DFT results

hydrogenated amorphous silicon nitride (SiN:H) with 20% H (modelled as Si44N62H26), one H2 molecule, at one cell's bottleneck, in a ring of 6 Si and 6 N atoms, centred 1.72 Å from the nearest atom of the undisturbed glass, closest contact H to H 1.76 Å, at the transition state by r²SCAN+rVV10 (remark: the glass is a bond-switching model) => total Bader charge of the molecule -0.01 e, internuclear distance of the molecule's bond 0.731 angstrom, maximum host-atom displacement 0.50 angstrom, energy cost of deforming the glass 0.45 eV
SiO$_{2}$ (amorphous, ordinary density, from bond switching), one CH4 molecule, TS geometry at one supercell's bottleneck, ringed by 7 Si and 7 O atoms and centred 2.29 Å from the nearest atom of the empty host, with a closest H–O contact of 2.18 Å by r²SCAN+rVV10 (remark: the glass is a bond-switching model) => total Bader charge of the molecule 0.01 e, internuclear distance of the longest bond in the molecule 1.090 angstrom, maximum host-atom displacement 0.41 angstrom, energy cost of deforming the glass 0.46 eV
phosphosilicate glass with one P to eight Si (modelled as Si32P4O74), one CO molecule, at one cell's lowest site, centred 3.05 Å from the nearest atom of the undisturbed glass, closest contact O to O 3.08 Å, at rest by r²SCAN+rVV10 (remark: the glass is a bond-switching model) => total Bader charge of the molecule 0.00 e, internuclear distance of the molecule's bond 1.136 angstrom, maximum host-atom displacement 0.05 angstrom, energy cost of deforming the glass 0.00 eV
hydrogenated amorphous silicon carbonitride (SiCN:H) with 39% H (modelled as Si36N22C28H54), one CO2 molecule, at one cell's lowest site, centred 2.77 Å from the nearest atom of the undisturbed glass, closest contact O to H 2.52 Å, at rest by r²SCAN+rVV10 (remark: the glass is a bond-switching model; for the intact gas, which may also react with the glass) => total Bader charge of the molecule -0.04 e, internuclear distance of the longest bond in the molecule 1.170 angstrom, maximum host-atom displacement 0.11 angstrom, energy cost of deforming the glass 0.01 eV